DFT results

With SG4, we obtain for Cu4AuHf (F-43m, No. 216) a volume of 13.4 Å³ per atom.

With HSE03, we obtain for Sr4Ba2N3H3 (C2/m, No. 12) (+1.5% equibiaxial strain in (010)) a volume of 21.2 Å³ per atom.